Computed values

Formula	Space group	Method	Shear modulus [GPa]	Young's modulus [GPa]	Poisson ratio	Density [g/cm³]	Hydrostatic bulk modulus [GPa]	Universal anisotropy index
PdDyGe	Imm2, orthorhombic	r2SCAN	50.7	132	0.30	9.80	106	0.21
Co2VScSb2	Pmn21, orthorhombic	r2SCAN	77.7	196	0.26	7.40	138	0.09
Al3Ir2NiTi2Zr	Amm2, orthorhombic	r2SCAN	89.4	229	0.28	8.51	175	0.15
AuNbZrHf	P4mm, tetragonal	r2SCAN	36.5	101	0.38	11.8	137	2.6
Sc4NiGa12	Im-3m	r2SCAN	56.7	142	0.25	6.35	93.8	0.01
Ca3Zn2As4	C2/m	r2SCAN	34.6	86.3	0.25	4.57	56.6	0.35
NiDy2BaO5	Immm, orthorhombic	r²SCAN+U	77.5	198	0.28	8.12	147	0.60
Cs2NaCo(CN)6 (cesium sodium hexacyanocobaltate(III))	P21/c, monoclinic	r2SCAN	8.0	21.3	0.34	2.70	21.7	1.0
Zn4TiHf	Pmmm, orthorhombic	r2SCAN	75.0	185	0.23	8.56	115	0.15
SnNbZr2	P4/mmm, tetragonal	r2SCAN	47.9	127	0.32	7.72	119	0.74
Pt4TiHf2Sb4	I-42m, tetragonal	r2SCAN	53.5	141	0.32	11.3	129	0.18
Heusler SnPd2Ho	-	r2SCAN	26.7	74.7	0.40	10.9	123	0.05
RhPdAgO4	Imma, orthorhombic	r2SCAN	33.8	94.8	0.40	7.35	165	0.66
SnCa6O8	Fm-3m, cubic	r2SCAN	70.7	174	0.23	3.75	108	0.01
InSc3O2	Pmmn, orthorhombic	r2SCAN	30.9	82.1	0.33	4.34	76.0	2.4
Sc8C3O	R-3m, rhombohedral	r2SCAN	58.9	146	0.24	3.36	92.5	1.3